HSE06 + Boltzmann transport with a constant relaxation time gives YRhGe in Pnma (r2SCAN structure, axes b < a < c) (remark: the same calculation in r2SCAN missed its lab check on Hall coefficients for a constant mean free path) an ordinary weak-field Hall coefficient at 295 K (negative if electron-like) (field along a) of 3.82 ×10⁻¹⁰ m³/C, an ordinary weak-field Hall coefficient at 295 K (negative if electron-like) (field along b) of 2.88 ×10⁻¹⁰ m³/C, an ordinary weak-field Hall coefficient at 295 K (negative if electron-like) (field along c) of -2.76 ×10⁻¹⁰ m³/C and an ordinary weak-field Hall coefficient at 295 K (negative if electron-like) (averaged over directions) of 1.31 ×10⁻¹⁰ m³/C. HSE06 predicts that Sn on Ga's site with added H near the interface of amorphous SiO<sub>2</sub> on amorphous InGaZnO<sub>4</sub> (model 2) (6.3 Å into the amorphous InGaZnO4 from interface 1) (remark: one site in one model; not checked against measurements) has a passivation reaction energy (negative if exothermic) exchanging atoms with H2 molecules (Fermi level at mid-gap of amorphous InGaZnO4) of -2.18 eV. LDA predicts that tetragonal (P42/nmc) Hf<sub>0.5</sub>Zr<sub>0.5</sub>O<sub>2</sub>:Nd with Nd at a cation-site fraction of 18.8% and compensating V_O at an O-site fraction of 4.69% (stress-free, one quasi-random Hf13Zr13Nd6O61 cell) (remark: not checked against measurements; the tetragonal cell is distorted, and is tetragonal only on average; nearer to cubic than to tetragonal) has a shortest edge of the pseudocubic cell of 5.114 Å, a middle edge of the pseudocubic cell of 5.117 Å and a longest edge of the pseudocubic cell of 5.120 Å. PBEsol + Boltzmann transport gives hcp Ru(10-11) with one adsorbed O atom per cell (cut with its top layer 0.34 Å above the next, 105 Å² surface cell) (remark: the same calculation in r2SCAN missed its lab check) a diffuseness 1 - p of electron scattering (share of drift momentum lost, 0 if specular) of 0.661, an added resistivity times thickness per surface of a thick film (averaged over current directions) of 5.98 μΩ cm nm, an added resistivity times thickness per surface of a thick film (current along [1-210]) of 5.73 μΩ cm nm, an added resistivity times thickness per surface of a thick film (current along [10-1-2]) of 6.24 μΩ cm nm, a diffuse-scattering cross-section per defect of 14.9 Å² and a rise in resistivity times thickness over the clean surface's, scaled to one defect per nm² of 1.35 μΩ cm nm. HSE06 on r²SCAN geometries gives an O atom (bonded to 1 In, 2 Ga and 1 Zn at 1.89 to 2.21 Å) in amorphous In-Ga-Zn oxide (In:Ga:Zn = 3:1:1) (defect-free, quenched sample 4) (remark: such values missed their lab check; a learned potential made the glass) a quadrupole coupling C_Q of ¹⁷O of -3.23 MHz. PBE0-D3(BJ)/SMD//B3LYP-D4 gives the aqueous cleavage of the Si-O bond of Si(OH)2-O in the ring Si(OH)2O(Si(OH)2O) (a cluster model of strained SiO2) by OH⁻ (3 further explicit waters, etchant at 1 mol/L, associative path) (remark: this method missed its lab check) a Gibbs energy barrier at 25 °C (largest rise from the reactants or any minimum reached first) of 40.8 kJ/mol and a log10 of the Eyring rate per bond in s⁻¹ (25 °C, 1 mol/L of etchant) of 5.7. LDA predicts that La-substituted wurtzite Al<sub>0.67</sub>Sc<sub>0.33</sub>N (16.7% cation-site substitution) ((0001) film at -2% biaxial strain, one quasi-random Al24Sc16La8N48 cell) (remark: the same calculation in HSE06 missed its lab check) has a calculated band gap (counting any defect levels) of 2.14 eV. HSE06 predicts that C-site O neighboring a F interstitial defect (O<sub>C</sub>–F<sub>i</sub>) in 4H-SiC (4H polytype, charge 0, spin 1/2, on the quasi-cubic site of C, about Cs symmetry, nucleus: C with 4 Si at 1.87 to 1.89 Å, 4.46 Å from the atom with the most spin, mean of 2 alike) has an isotropic ¹³C hyperfine coupling a of 33.5 MHz, an axial ¹³C hyperfine coupling b (A∥ = a + 2b) of 1.06 MHz, a net spin on the atom (in its Voronoi cell) of 0.014 electrons, a net s spin on the atom (in its PAW sphere) of 0.004 electrons and a net p spin on the atom (in its PAW sphere) of 0.005 electrons. ωB97M-V//ωB97X-D3(BJ) predicts that the gas-phase dissociative ionization e⁻ + ZnMeF → ZnF⁺ + CH3 + 2 e⁻ (remark: not checked against measurements) has a thermochemical threshold energy at 0 K of 12.67 eV. DD-r²SCAN predicts that Hf-site Ir (Ir<sub>Hf</sub>) in monoclinic HfO<sub>2</sub> (net spin 0 μB at charge -1 and 1 μB at charge -2) (remark: a lower electronic state was found; one charge is never the lowest (negative U); one vibration describes it poorly; such values missed their lab check) has a Huang Rhys factor (charge -1, from the geometry of charge -2) of 120, an effective phonon energy (charge -1, along the -1/-2 configuration coordinate) of 26 meV, a Huang Rhys factor (charge -2, from the geometry of charge -1) of 91 and an effective phonon energy (charge -2, along the -1/-2 configuration coordinate) of 16 meV. ωB97M-V//ωB97X-D3(BJ) predicts that the gas-phase dissociation SiMe2(OSiMe3)2 → (CH3)3SiOSi(CH3)OSi(CH3)3 + CH3 (parent molecule: octamethyltrisiloxane) (remark: not checked against measurements) has a bond dissociation energy at 0 K of 4.16 eV. r2SCAN gives MgO in Fm-3m (in shear on (111) along [-1-12], other stresses relaxed) (remark: past the first instability in r2SCAN) a strain normal to the plane (at 17.5% shear strain) of 2.3 %, a strain normal to the plane (at 21% shear strain) of 3.2 %, a strain normal to the plane (at 24.5% shear strain) of 4.1 %, a strain normal to the plane (at 28% shear strain) of 5.0 %, a strain normal to the plane (at 31.5% shear strain) of 5.9 % and a strain normal to the plane (at 35% shear strain) of 6.8 %. r2SCAN predicts that an O atom (bonded to 1 In, 1 Ga and 1 Zn at 1.83 to 2.05 Å) in InGaZnO<sub>4</sub> in a low-density amorphous state at 5.24 g/cm³ (defect-free, quenched sample 8) (remark: such values missed their lab check; a learned potential made the glass) has a quadrupole coupling C_Q of ¹⁷O of 4.69 MHz and a field-gradient asymmetry η of 0.67. DD-PBE0 + transition-state theory with r²SCAN prefactors predicts that H interstitial in 2:1:2 (In:Ga:Zn) amorphous In-Ga-Zn oxide (remark: a learned potential made the glass; the activation energy is too high, to judge by measurements) has a standard deviation over samples of the activation energy of the defect's diffusivity (charge +1, 100 to 400 °C) of 0.20 eV. RPBE-D3//r²SCAN+rVV10 predicts that O atom adsorbed on bare GaAs(110) (coverage 0.74 per nm²) (remark: the same calculation in r2SCAN+rVV10 missed its lab check; a bond of the surface opens) has an adsorption energy (negative if bound) of -4.19 eV and an adsorption energy (against half a free O2 molecule) of -1.29 eV. ωB97X-D3(BJ) gives gaseous ZnCl2(py)⁻ (doublet, anion of: dichloro(pyridine)zinc) a Hirshfeld charge on the Zn atom of 0.44 e, a Hirshfeld charge on each Cl atom of -0.44 e, a Hirshfeld charge on the pyridine ligand of -0.57 e, a Hirshfeld spin population on the Zn atom of 0.03, a Hirshfeld spin population on each Cl atom of 0.00 and a Hirshfeld spin population on the pyridine ligand of 0.97.